Calculated properties

crystal; space group; case; theory; remark; result
CH3CH2NHCH3* → CH3NHCH2CH2* + H* on Ni/Si-terminated NiSi(111); -; -; rev-vdW-DF2; this method missed its lab check; "activation barrier relative to the adsorbed reactant 1.39 eV; Ea,app (from the gas-phase reactant) -0.19 eV"
amorphous InGaZnO4 (cooled at 270 K/ps); -; O atom (bonded to 1 In, 2 Ga and 1 Zn at 1.89 to 2.27 Å), defect-free, quenched sample 6; r2SCAN; "such values missed their lab check; a learned potential made the glass"; "¹⁷O C_Q 1.79 MHz; quadrupolar asymmetry 0.69"
an extra In atom in amorphous Ti42C17N41; -; relaxed from the largest voids, mean over sites; r2SCAN; a learned potential made the glass; "Bader charge of In at the transition state of the easiest hop 0.96 e; Bader volume of In at the transition state of the easiest hop 18.1 Å³; μ(In) at the saddle point, lowest-barrier hop 0.0 μB; dNN(In) at the saddle point of the lowest-barrier hop 2.16 Å"
neutral Br atom interacting with a neutral Os atom in vacuum; -; lowest electronic state found, classical scattering, repulsive part of the potential, vs. center-of-mass energy; scalar-relativistic LDA; not checked against measurements; "cross section for momentum transfer at an energy of 100 eV 4.76 Å²; cross section for momentum transfer at an energy of 300 eV 3.15 Å²; cross section for momentum transfer at an energy of 1000 eV 1.79 Å²; cross section for momentum transfer at an energy of 3000 eV 0.995 Å²"
gaseous Ru(EtCp); -; name: (ethylcyclopentadienyl)ruthenium; ωB97M-V//ωB97X-D3(BJ); -; first vertical ionization energy 5.55 eV
gaseous TeO2F2; -; name: difluorodioxotellurium; ωB97M-V without VV10//ωB97X-D3(BJ); not checked against measurements; rotationally averaged electronic polarisability in the static limit 6.46 Å³
amorphous HfO2 surface bearing 6.7 OH groups per nm²; -; "HfCl4 adsorbed on a full inhibitor layer of CF3COOH (bound by CF3COOH + OH* → C2O2F3* + H2O; 4.2 per nm²), less one molecule per cell,, 1.19 nm² supercell"; transition-state theory on HSE06-D3(BJ)//r²SCAN+rVV10; "not checked against measurements; one patch of a glass that a learned potential made; with estimated vibrations"; "activation energy for molecular desorption from the Arrhenius equation at 250 °C 0.77 eV; log10[k_des,mol (s⁻¹)] at 150 °C 9.0; log10[k_des,mol (s⁻¹)] at 250 °C 10.8; log10[k_des,mol (s⁻¹)] at 350 °C 12.0"
Si–C bond cleavage in the SiC or SiCO cluster model Si(OH)3-CH2SiH3 by HF2⁻ in aqueous solution; -; 1 M etchant, 4 more waters treated explicitly, associative channel; LC-ωPBE-D3(BJ)/SMD//B3LYP-D4; this method missed its lab check; "ΔG(separated reactants → reactant complex) at 25 °C 9.1 kJ mol⁻¹; relative Gibbs energy of TS1 (Si-F formation, 25 °C, separated reactants taken as zero) 63.4 kJ mol⁻¹; G(adduct intermediate) − G(separated reactants) at 25 °C 38.2 kJ mol⁻¹; ΔG(TS2) vs. separated reactants (Si–C scission, 3 H transfers, 25 °C) 155.4 kJ mol⁻¹; G_rel of the product complex (25 °C, reference: infinitely separated reactants) -67.8 kJ mol⁻¹"
gaseous CH2=CMeCOOMe; -; name: methyl methacrylate; r²SCAN-D4//ωB97X-D3(BJ); "not checked against measurements; the ion is at best metastable"; E(neutral) − E(anion) at the anion's equilibrium geometry 0.32 eV
F at the (10-12)[1-210] symmetric tilt grain boundary in hcp Ru; -; most stable site, one solute atom per 0.69 nm²; r2SCAN; -; "smallest F-Ru spacing around the F solute 2.14 Å; Bader charge of solute F -0.70 e; volume of the Voronoi polyhedron around the F solute 12.9 Å³"
Hf; P6_3/mmc; vacancy-trapped nitrogen, N coordinated by 5 Hf; r2SCAN; -; "lowest of the three local vibrational mode energies of N (host atoms fixed) 52 meV; energy quantum of the second-highest of the three localised nitrogen vibrations with the host held fixed 63 meV; highest N vibrational frequency ħω in the rigid-lattice approximation 63 meV"
substitutional O_N in the TiN(001)-electrode/a-HfO2/TiN(001)-electrode stack; -; outermost electrode layer at interface 1, site coordinated by 5 Ti, 8.6×10¹³ cm⁻²; PBEsol; "one site in one model; only its sign was checked against measurements"; electron barrier shift (positive for an increase in effective work function) -0.04 eV
the gas-phase abstraction SiHCl3 + H → SiCl3 + H2; -; -; transition-state theory with Eckart tunneling on PW6B95-D3(BJ)//ωB97X-D3(BJ); -; "log₁₀[k∞(100 °C)/(cm³ molec⁻¹ s⁻¹)] -11.3; log₁₀[k∞(200 °C)/(cm³ molec⁻¹ s⁻¹)] -11.1; log₁₀[k∞(300 °C)/(cm³ molec⁻¹ s⁻¹)] -10.9; log₁₀[k∞(400 °C)/(cm³ molec⁻¹ s⁻¹)] -10.8"
deposition of TaSi2(s) from TaF5(g) and 13/2 SiH3Cl(g), releasing 5/4 SiF4(g), 13/4 SiH2Cl2(g) and 13/2 H2(g); -; -; rev-vdW-DF2; this method missed its lab check, putting depositions too far uphill; "electronic energy change of the reaction, ΔE -3.17 eV; ΔG_rxn (200 °C, each gas at 1 bar) -4.69 eV; ΔG_rxn (300 °C, each gas at 1 bar) -4.98 eV; ΔG_rxn (400 °C, each gas at 1 bar) -5.27 eV"
the reaction Al(acac)Cl* → Al(acac)* + Cl* on Al/Sc-terminated Al3Sc(111); -; acac: acetylacetonate; harmonic transition-state theory on rev-vdW-DF2; "this method missed its lab check on barriers; an earlier saddle may be higher"; "log10(kf/s⁻¹) at 200 °C 9.5; log10(kf/s⁻¹) at 300 °C 10.1; log10(kf/s⁻¹) at 400 °C 10.6; base-10 logarithm of the per-site reverse rate constant in s⁻¹ at 300 °C and unit coverages 10.7"
an adlayer of CO on W(110); -; 1.14 nm² cell; r²SCAN+rVV10//rev-vdW-DF2; "at best metastable in rev-vdW-DF2; a forced packing, past saturation"; average binding energy per adsorbate at 18.4 per nm², with negative meaning bound -1.03 eV
gaseous ReO3(OH)⁻; -; doublet, anion of: hydroxotrioxorhenium; ωB97X-D3(BJ); -; "highest net Hirshfeld spin carried by any one O atom bonded only to the central Re 0.26; Hirshfeld spin population on the hydroxo ligand 0.07"
alpha-Al2O3; R-3c; interstitial Ru, in the lowest form on its migration path; r2SCAN; "a rival form or path lies close; not checked against measurements"; "Ω_rel for q = +1 with EF at the valence-band maximum 16.7 Å³; trace of the relaxation volume tensor for q = +1, EF at the CBM 24.6 Å³"
β-Ga2O3:Ta (C2/m) with [Ta] = 1.6×10²¹ cm⁻³ (4.17% of the Ga sites); -; neutral impurity under periodic boundary conditions, site surrounded by 6 O, cell held at the undoped r2SCAN lattice, without spin-orbit coupling; LAK on r²SCAN geometries; not checked against measurements; "atom-projected weight of Ta at the conduction band edge EC 21 %; energy of the minority-spin conduction band edge relative to the majority-spin edge 0.141 eV"
free-standing ZrO2 slab (parent phase: polar orthorhombic Pca21, orientation: (111), cation layers: 5); -; polar axis ∥ c, double-sided NH3 adsorption at 1 per 46 Å² per face; r²SCAN+rVV10; "not checked against measurements; sensitive to the arrangement of H; the k-mesh can miss a band edge"; "χ (bulk CBM, P⁺ surface) 0.95 eV; χ (bulk CBM, P⁻ surface) 2.37 eV"
SiBrI3(ads) → SiBrI2(ads) + I(ads) on TiSi(210) (Si termination, b < c < a setting); -; -; harmonic transition-state theory on rev-vdW-DF2; "this method missed its lab check on barriers; an adsorbate has partly split; it probably has a faster way to split; further bonds break past the saddle"; "log10(kf/s⁻¹) at 200 °C 10.7; log10(kf/s⁻¹) at 300 °C 11.0; log10(kf/s⁻¹) at 400 °C 11.2"
the gas-phase ion-pair formation e⁻ + InMe2F → InMeF⁺ + CH3⁻ + e⁻; -; -; r²SCAN-D4//ωB97X-D3(BJ); not checked against measurements; thermochemical onset at 0 K 9.76 eV
reaction TaF3Cl(g) + e⁻ → TaF3⁻(g) + Cl(g); -; -; ωB97M-V//ωB97X-D3(BJ); not checked against measurements; thermochemical onset at 0 K 3.38 eV
3C-SiC; F-43m; Hf on C's site, charge +2, Hf relaxed off the site, like an interstitial beside a vacancy, no free-carrier scattering; PBEsol (partly with r²SCAN force constants) + T-matrix and Boltzmann transport; "the same calculation in r2SCAN missed its lab check on dopants that give free carriers; the defect's scattering is probably a little low; may not be converged in the phonon mesh; from a small supercell, whose images affect the defect strongly"; "critical defect concentration for a 10% drop in κL at room temperature 7.7e+17 cm^-3; critical defect concentration for a 50% drop in κL at room temperature 1.6e+19 cm^-3"
O/Rh(110) (fcc Rh) at 16.3 O atoms/nm² after random deposition and annealing; -; average of 2 samples, 123 Å² surface supercell; r2SCAN; -; mean Rh–O bond distance across the interface between added atoms and substrate 2.01 Å
180° domain wall lying on (10-10) in R3c LiTaO3; -; X-wall, +2% biaxial strain in the basal plane; LDA on r²SCAN+rVV10 geometries; "not checked against measurements; the cell's two walls differ"; "DW energy 61.8 mJ/m²; domain-wall migration barrier per unit area 10.2 mJ/m²"
polar orthorhombic (Pca21) Hf0.5Zr0.5O2 with Y on 6.25% of the cation sites, Ga on 6.25% of the cation sites and compensating vacancies on 3.12% of the O sites; -; stress-free, one quasi-random Hf14Zr14Y2Ga2O62 cell; HSE06; the cell is held, and may deform if free; "orientationally averaged static dielectric constant, clamped cell 24.3; static dielectric constant along the long a axis at fixed strain 20.7; low-frequency dielectric constant along [010], clamped cell 23.9; εc at fixed strain (static, polar axis) 28.4"
neutral Cu atom interacting with a neutral Sb atom in vacuum; -; lowest electronic state found, classical scattering, repulsive part of the potential, vs. center-of-mass energy; scalar-relativistic Hartree-Fock; not checked against measurements; "cross section for momentum transfer at an energy of 100 eV 4.40 Å²; cross section for momentum transfer at an energy of 300 eV 2.84 Å²; cross section for momentum transfer at an energy of 1000 eV 1.55 Å²; cross section for momentum transfer at an energy of 3000 eV 0.817 Å²"
SiH4 on hydroxylated wurtzite ZnO(0001) (5.6 bridging OH/nm²); -; coverage 0.92 per nm², reacted: split into SiH3 (on O) and H (on Zn), 1 Si-H bond opened; RPBE-D3//r²SCAN+rVV10; "not checked against measurements; the slab has an unscreened polarization field; other products may be lower"; ΔE_ads, reactive, from the gas phase (exothermic < 0) -1.47 eV
0.5 ML O(3-fold hollow)/Mo(110)-(2×1); -; "C atom (in C2H6N; bonded to 3 H and N; one of 2 alike) of reacted ZrCp(NMe2)3 (split into C9H17N2Zr (on Mo and O) and C2H6N (on Mo)), areal coverage of 0.89 per square nanometer"; RPBE ΔSCF on r²SCAN+rVV10 geometries; "its lab check passed, but had no case like this; other products may be lower"; Fermi-referenced C 1s XPS binding energy calibrated to a single measured peak 285.28 eV
gaseous AlH2(OSiH3); -; name: dihydrido(siloxo)aluminium; ωB97M-V//ωB97X-D3(BJ); -; "H 1s character of the orbital vacated on vertical ionization 55 %; O 2p character of the orbital vacated on vertical ionization 34 %; Al 3p character of the orbital vacated on vertical ionization 6 %; hole-orbital RMS radius (vertical ionisation) 2.3 Å"
clean (0001) surface of cobalt; -; "surface Co atom (bonded to 9 Co, and to O of the adsorbate; 0.2 Å above the adsorbate-free surface's top heavy atom) beside intact adsorbed MeOH, areal coverage of 1.19 per square nanometer"; RPBE ΔSCF on r²SCAN+rVV10 geometries; about the mean of a spin-split line; Co 2p3/2 BE shift from the substrate signal -0.14 eV